{"formula": "Cd₃BeSe₄", "sg": "I-42m, no. 121", "xc": "the study of doping limits (r2SCAN, against HSE06's band edges)", "E_CBM − E_pin for n-type doping [eV]": -0.49, "p-type Fermi level limit above E_v [eV]": -0.21, "larger of the doping-limit offsets E_C − E_lim(n) and E_lim(p) − E_V [eV]": -0.21}
{"formula": "MgRhSi", "sg": "Pnma, no. 62", "case": "(101) facet", "xc": "r2SCAN", "workfunction [eV]": 3.75}